Simulation summary

Within PBE, SrSm (R-3m) is found to have a net moment of 3.28 μB per atom.